| compound | space group | case | method | remark | ²⁷Al Fermi contact coupling A_iso [MHz] | b(²⁷Al) = (A∥ − A_iso)/2 [MHz] |
|---|---|---|---|---|---|---|
| α-Al2O3 | R-3c | C on Al's site next to C on Al's site, charge +3, spin 1/2, about C1 symmetry, nucleus: Al with 6 O at 1.83 to 2.00 Å, 1.89 Å from the atom with the most spin | DD-PBE0 on HSE06 geometries | the isotropic part lacks core polarization | -24.2 | 1.12 |
| wurtzite AlN | P63mc | Ge on Al's site next to Zr on Al's site, charge +1, spin 1/2, about Cs symmetry, nucleus: Al with 4 N at 1.87 to 1.93 Å, 3.0 Å from the atom with the most spin | DD-PBE0 on HSE06 geometries | this charge is never the stable one; the isotropic part lacks core polarization | 21.1 | 0.38 |